Compound & Symmetry & System & Functional & Defect formation energy [eV] \\
\hline
InNi$_{6}$V & #123 & neutral nickel on the vanadium site, pure-element reservoirs, 32-atom supercell & PET-OMat-S (machine-learned potential) & 1.5 \\